First-principles data

Pb2SnTiO6 (P4mm) by rSCAN → theoretical band gap 2.69 eV
Al3B4N7 (No. 8), 6 GPa by HSE06@PBE → theoretical band gap 3.61 eV